According to r2SCAN, a Ga atom (neighbours O at 1.94, 1.94, 1.98, 1.99, 2.02 and 2.11 Å; nearest metal Ga at 2.77 Å; 2.63 Å from the defect) at interstitial H (charge 0; as a hydroxyl; nearest metals Ga at 2.1 Å, Ga at 2.5 Å, Ga at 2.6 Å, Ga at 3.0 Å and Ga at 3.0 Å) in amorphous Ga2O3 (a-Ga2O3) (remark: not checked against measurements; a learned potential made the glass; it may ionize in a larger cell; this method's Ga and In couplings were 30 to 70% too small in two measured radicals; the isotropic part lacks core polarization; this form is never the stable one in HSE06) has an isotropic hyperfine parameter for ⁶⁹Ga of 101 MHz, a ⁶⁹Ga hyperfine tensor eigenvalue closest to zero of 99.0 MHz, a ⁶⁹Ga hyperfine principal value (intermediate in magnitude) of 99.0 MHz and a principal ⁶⁹Ga hyperfine coupling constant of largest magnitude of 105 MHz.
According to r2SCAN, a Ga atom (neighbours O at 1.83, 1.86, 1.88 and 1.92 Å; nearest metal Ga at 2.75 Å; 1.89 Å from the defect) at an O vacancy (charge +1; the missing O was bonded to 2 Ga and 1 Zn; nearest metals Ga at 1.7 Å, Ga at 1.9 Å, Zn at 2.6 Å, Zn at 2.8 Å and Ga at 3.3 Å) in amorphous GaZnO_x (Ga/Zn = 1/1) (remark: not checked against measurements; a learned potential made the glass; it may ionize in a larger cell; this method's Ga and In couplings were 30 to 70% too small in two measured radicals; the isotropic part lacks core polarization; this form is never the stable one in HSE06) has an isotropic hyperfine parameter for ⁶⁹Ga of 235 MHz, a ⁶⁹Ga hyperfine tensor eigenvalue closest to zero of 226 MHz, a ⁶⁹Ga hyperfine principal value (intermediate in magnitude) of 227 MHz and a principal ⁶⁹Ga hyperfine coupling constant of largest magnitude of 252 MHz.
According to HSE06 on r2SCAN geometries, a Ga atom (neighbours O at 1.81, 1.84, 1.85 and 1.89 Å; nearest metal Ga at 2.92 Å; 4.47 Å from the defect) at an O vacancy (charge +1; the missing O was bonded to 1 Ga and 2 Zn; nearest metals Zn at 1.8 Å, Ga at 1.8 Å, Zn at 2.3 Å, Zn at 2.6 Å and Zn at 3.2 Å) in amorphous InGaZnO4 (a-InGaZnO4) (remark: not checked against measurements; a learned potential made the glass; it may ionize in a larger cell; this method's Ga and In couplings were 30 to 70% too small in two measured radicals; the isotropic part lacks core polarization; this form is never the stable one in HSE06) has an isotropic hyperfine parameter for ⁶⁹Ga of 96.0 MHz, a ⁶⁹Ga hyperfine tensor eigenvalue closest to zero of 92.0 MHz, a ⁶⁹Ga hyperfine principal value (intermediate in magnitude) of 93.0 MHz and a principal ⁶⁹Ga hyperfine coupling constant of largest magnitude of 103 MHz.
At the LAK on r2SCAN geometries level, a Ga atom (neighbours O at 1.90, 1.91, 1.91, 1.97 and 2.01 Å; nearest metal Ga at 2.84 Å; 5.17 Å from the defect) at an O vacancy (charge +1; the missing O was bonded to 3 Ga; nearest metals Ga at 1.9 Å, Ga at 2.1 Å, Ga at 2.4 Å, Ga at 2.4 Å and Ga at 3.2 Å) in amorphous GaZnO_x (Ga/Zn = 5/1) (remark: not checked against measurements; a learned potential made the glass; the isotropic part lacks core polarization; this form is never the stable one in HSE06) shows an isotropic hyperfine parameter for ⁶⁹Ga of 34.8 MHz, a ⁶⁹Ga hyperfine tensor eigenvalue closest to zero of 32.1 MHz, a ⁶⁹Ga hyperfine principal value (intermediate in magnitude) of 32.6 MHz and a principal ⁶⁹Ga hyperfine coupling constant of largest magnitude of 39.8 MHz.
At the r2SCAN level, a Ga atom (neighbours O at 1.81, 1.87, 1.99 and 2.02 Å; nearest metal Ga at 3.05 Å; 1.84 Å from the defect) at an O vacancy (charge +1; the missing O was bonded to 3 Ga; nearest metals Ga at 1.8 Å, Ga at 1.8 Å, Ga at 2.6 Å, Ga at 3.5 Å and Ga at 3.5 Å) in amorphous GaZnO_x (Ga/Zn = 2/1) (remark: not checked against measurements; a learned potential made the glass; this method's Ga and In couplings were 30 to 70% too small in two measured radicals; the isotropic part lacks core polarization; this form is never the stable one in HSE06) shows an isotropic hyperfine parameter for ⁶⁹Ga of 245 MHz, a ⁶⁹Ga hyperfine tensor eigenvalue closest to zero of 228 MHz, a ⁶⁹Ga hyperfine principal value (intermediate in magnitude) of 230 MHz and a principal ⁶⁹Ga hyperfine coupling constant of largest magnitude of 276 MHz.
According to HSE06 on r2SCAN geometries, a Ga atom (neighbours O at 1.78, 1.84, 1.84 and 1.95 Å; nearest metal Zn at 2.95 Å; 4.88 Å from the defect) at an O vacancy (charge +1; the missing O was bonded to 1 In and 2 Ga; nearest metals Ga at 1.8 Å, Ga at 1.9 Å, In at 2.7 Å, Zn at 3.4 Å and In at 3.5 Å) in a-InGaZnO (In:Ga:Zn = 1:3:2) (remark: not checked against measurements; a learned potential made the glass; this method's Ga and In couplings were 30 to 70% too small in two measured radicals; the isotropic part lacks core polarization; this form is never the stable one in HSE06) has an isotropic hyperfine parameter for ⁶⁹Ga of 23.6 MHz, a ⁶⁹Ga hyperfine tensor eigenvalue closest to zero of 20.6 MHz, a ⁶⁹Ga hyperfine principal value (intermediate in magnitude) of 21.1 MHz and a principal ⁶⁹Ga hyperfine coupling constant of largest magnitude of 29.1 MHz.
According to LAK on r2SCAN geometries, a Ga atom (neighbours O at 1.83, 1.83 and 1.85 Å; nearest metal Zn at 2.88 Å; 1.82 Å from the defect) with the most spin in its sphere at an O vacancy (charge +1; the missing O was bonded to 1 In and 2 Ga; nearest metals Ga at 1.8 Å, Ga at 1.8 Å, In at 2.3 Å, Zn at 3.1 Å and Ga at 3.4 Å) in amorphous In-Ga-Zn oxide (In:Ga:Zn = 1:1:2) (remark: not checked against measurements; a learned potential made the glass; the isotropic part lacks core polarization; this form is never the stable one in HSE06) has an isotropic hyperfine parameter for ⁶⁹Ga of 860 MHz, a ⁶⁹Ga hyperfine tensor eigenvalue closest to zero of 807 MHz, a ⁶⁹Ga hyperfine principal value (intermediate in magnitude) of 810 MHz and a principal ⁶⁹Ga hyperfine coupling constant of largest magnitude of 962 MHz.
At the LAK on r2SCAN geometries level, a Ga atom (neighbours O at 1.84, 1.84, 1.86 and 1.89 Å; nearest metal Ga at 2.92 Å; 4.32 Å from the defect) at an O vacancy (charge +1; the missing O was bonded to 1 In and 2 Ga; nearest metals Ga at 1.8 Å, In at 2.0 Å, Ga at 2.5 Å, Ga at 3.4 Å and Ga at 3.5 Å) in amorphous InGaO_x (In/Ga = 1/5) (remark: not checked against measurements; a learned potential made the glass; the isotropic part lacks core polarization) shows an isotropic hyperfine parameter for ⁶⁹Ga of 105 MHz, a ⁶⁹Ga hyperfine tensor eigenvalue closest to zero of 101 MHz, a ⁶⁹Ga hyperfine principal value (intermediate in magnitude) of 101 MHz and a principal ⁶⁹Ga hyperfine coupling constant of largest magnitude of 111 MHz.